First-principles data

MgPbSSe [R3m, No. 160] | LDA (remark: doubtful: it includes the strain energy of another functional's geometry) | E_form: -0.95 eV per atom